At the r2SCAN+rVV10 level, a ferroelectric Pca2_1 Hf0.5Zr0.5O2(001) film sandwiched between Ta(110) electrodes under short-circuit conditions (8 cation planes thick, ordered alloy, bcc Ta strained to fit the film, abrupt single-domain model, polarization counted from cubic fluorite, at the interface that the polarization points toward) (remark: not checked against measurements) shows an areal density of contacts from the film's O to the electrode's Ta of 8.8 per nm², a shortest length of contacts from the film's O to the electrode's Ta of 2.01 Å, a mean length of contacts from the film's O to the electrode's Ta of 2.08 Å, an areal density of contacts from the film's Zr to the electrode's Ta of 17.7 per nm², a shortest length of contacts from the film's Zr to the electrode's Ta of 2.92 Å and a mean length of contacts from the film's Zr to the electrode's Ta of 3.42 Å.
At the r2SCAN+rVV10 level, (001)-oriented polar orthorhombic HfO2 (space group Pca2_1) between short-circuited nitrogen-terminated TaN(111) electrodes (8 cation planes thick, rock-salt TaN strained to fit the film, abrupt single-domain model, polarization counted from cubic fluorite, at the interface that the polarization points toward) (remark: not checked against measurements; an electrode reconstructed; the film reconstructed here) shows an areal density of contacts from the film's O to the electrode's Ta of 3.8 per nm², a shortest length of contacts from the film's O to the electrode's Ta of 2.00 Å, a mean length of contacts from the film's O to the electrode's Ta of 2.10 Å, an areal density of contacts from the film's Hf to the electrode's N of 14.0 per nm², a shortest length of contacts from the film's Hf to the electrode's N of 2.19 Å and a mean length of contacts from the film's Hf to the electrode's N of 2.40 Å.